formula  theory  remark  result
glassy silicon boron oxynitride (B/(Si+B) = 0.05, N/(N+O) = 0.59)  r²SCAN+rVV10  a learned potential made the glass  specific heat capacity in the harmonic approximation at 500 K 0.969 J/g·K; specific heat capacity in the harmonic approximation at 600 K 1.04 J/g·K
glassy C-B-Si (16 at.% B and 15 at.% Si, balance C, 2.917 g/cm3)  r²SCAN+rVV10  a learned potential made the glass  specific heat capacity in the harmonic approximation at 500 K 1.20 J/g·K; specific heat capacity in the harmonic approximation at 600 K 1.33 J/g·K
glassy Al0.55Ti0.3Y0.15O1.65  r²SCAN+rVV10  a learned potential made the glass  specific heat capacity in the harmonic approximation at 500 K 0.823 J/g·K; specific heat capacity in the harmonic approximation at 600 K 0.860 J/g·K
amorphous Ni44Au31P25  r²SCAN  a learned potential made the glass; the alloy has partly unmixed  specific heat capacity in the harmonic approximation at 100 K 0.161 J/g·K; specific heat capacity in the harmonic approximation at 150 K 0.201 J/g·K; specific heat capacity in the harmonic approximation at 200 K 0.223 J/g·K; specific heat capacity in the harmonic approximation at 250 K 0.236 J/g·K; specific heat capacity in the harmonic approximation at 300 K 0.243 J/g·K; specific heat capacity in the harmonic approximation at 400 K 0.252 J/g·K
amorphous Ge44Sb20Se36  r²SCAN+rVV10  a learned potential made the glass  specific heat capacity in the harmonic approximation at 500 K 0.289 J/g·K; specific heat capacity in the harmonic approximation at 600 K 0.291 J/g·K
glassy Hf0.8Ba0.2O1.8  r²SCAN+rVV10  a learned potential made the glass  specific heat capacity in the harmonic approximation at 100 K 0.125 J/g·K; specific heat capacity in the harmonic approximation at 150 K 0.179 J/g·K; specific heat capacity in the harmonic approximation at 200 K 0.220 J/g·K; specific heat capacity in the harmonic approximation at 250 K 0.251 J/g·K; specific heat capacity in the harmonic approximation at 300 K 0.273 J/g·K; specific heat capacity in the harmonic approximation at 400 K 0.301 J/g·K
glassy Si0.56B0.24Sr0.2O1.68  r²SCAN+rVV10  a learned potential made the glass  specific heat capacity in the harmonic approximation at 100 K 0.265 J/g·K; specific heat capacity in the harmonic approximation at 150 K 0.389 J/g·K; specific heat capacity in the harmonic approximation at 200 K 0.491 J/g·K; specific heat capacity in the harmonic approximation at 250 K 0.577 J/g·K; specific heat capacity in the harmonic approximation at 300 K 0.649 J/g·K; specific heat capacity in the harmonic approximation at 400 K 0.760 J/g·K
glassy silicon-nitrogen-hydrogen (65 at.% Si, 25 at.% N and 10 at.% H, 2.596 g/cm3)  r²SCAN+rVV10  a learned potential made the glass  specific heat capacity in the harmonic approximation at 500 K 0.930 J/g·K; specific heat capacity in the harmonic approximation at 600 K 0.979 J/g·K
amorphous B55C28H17 at 2.052 g/cm³  r²SCAN+rVV10  a learned potential made the glass  specific heat capacity in the harmonic approximation at 100 K 0.188 J/g·K; specific heat capacity in the harmonic approximation at 150 K 0.409 J/g·K; specific heat capacity in the harmonic approximation at 200 K 0.653 J/g·K; specific heat capacity in the harmonic approximation at 250 K 0.893 J/g·K; specific heat capacity in the harmonic approximation at 300 K 1.11 J/g·K; specific heat capacity in the harmonic approximation at 400 K 1.47 J/g·K
glassy Al0.4Hf0.31Nb0.29O1.94  r²SCAN+rVV10  a learned potential made the glass  specific heat capacity in the harmonic approximation at 500 K 0.512 J/g·K; specific heat capacity in the harmonic approximation at 600 K 0.534 J/g·K
amorphous Si24Ag20S56  r²SCAN+rVV10  a learned potential made the glass  specific heat capacity in the harmonic approximation at 500 K 0.507 J/g·K; specific heat capacity in the harmonic approximation at 600 K 0.516 J/g·K
glassy silicon zirconium oxynitride (Zr/(Si+Zr) = 0.05, N/(N+O) = 0.4)  r²SCAN+rVV10  a learned potential made the glass; the cells have voids  specific heat capacity in the harmonic approximation at 500 K 0.916 J/g·K; specific heat capacity in the harmonic approximation at 600 K 0.980 J/g·K